First-principles data

Cd1 F6 Pb1 [R-3, No. 148], (11-26) surface plane by r2SCAN meta-GGA -> γ_surf 0.52 J/m2